First-principles data

formula & symmetry & case & method & remark & result \\
\hline
MgHgSe2 & P-4m2 & F on Se's site & hybrid DFT (HSE06) & - & (0/+) CTL above the VBM 1.50 eV; (0/+) CTL below the CBM 0.01 eV \\
indium monophosphide (InP) & - & indium vacancy defect next to a substitutional nitrogen impurity at the phosphorus site (Vac$_{\mathrm{In}}$–N$_{\mathrm{P}}$) & hybrid DFT (HSE06) & N_P–v_In can rearrange into a lower defect; v_In can rearrange into a lower defect & E$_b$ (Fermi level at the conduction band minimum, energy released on pairing) 0.28 eV \\